Q: What does rev-vdW-DF2 give for Ti(N(CH3)2)2Cp(NH) adsorbed on N/Ti-terminated TiN(100) (remark: some starts fell apart, so it may be short-lived)?
A: The nearest-neighbour Ti_ads–N_surf distance is 1.98 angstrom, the d_min(Ti_ads-Ti_surf) is 2.87 angstrom, the nearest-neighbour N_ads–Ti_surf distance is 2.01 angstrom, the maximum Ti–N bond distance in the adsorbate is 2.28 angstrom, the intramolecular C–N bond length of the adsorbed species is 1.47 angstrom and the maximum Ti–C bond distance in the adsorbate is 2.67 angstrom.